First-principles data

amorphous-phase Ga2O3, O atom (bonded to 3 Ga; 3.01 Å from the defect) at an O vacancy (charge 0; the missing O was bonded to 3 Ga; nearest metals Ga at 1.4 Å, Ga at 1.5 Å, Ga at 2.8 Å, Ga at 3.2 Å and Ga at 3.3 Å) | DFT (r2SCAN) (remark: such values missed their lab check; a learned potential made the glass) | NQCC C_Q for ¹⁷O 4.38 MHz | asymmetry parameter η of the electric field gradient tensor 0.52
gaseous Sb(NEtMe)2(OH), name: bis(ethylmethylamido)(hydroxo)antimony | G0W0@ωB97X-D3(BJ)//ωB97X-D3(BJ) (remark: not checked against measurements) | binding energy of occupied level 8, counted from the highest, with levels of like energy grouped 13.1 eV | binding energy of occupied level 9, counted from the highest, with levels of like energy grouped 13.3 eV | binding energy of occupied level 10, counted from the highest, with levels of like energy grouped 13.9 eV | binding energy of occupied level 11, counted from the highest, with levels of like energy grouped 14.6 eV | binding energy of occupied level 12, counted from the highest, with levels of like energy grouped 14.9 eV | binding energy of occupied level 13, counted from the highest, with levels of like energy grouped 15.7 eV